DFT results

The (110) surface of AuAgIn [I4mm] (4.5 Å film) was studied in r²SCAN, where its work function Φ equals 4.22 eV.
Mg4Zr4Pd3AuIn4 [P-43m] was studied in PET-OMat-S (machine-learned potential), where its volume per atom equals 19.9 Å^3/atom.
cubic TaAlCo4 [F-43m] was studied in HSE06, where its computed E_gap equals 0.00 eV.
SrS3 [Aea2] was studied in PBEsol, where its enthalpy of formation equals -1.08 eV per atom.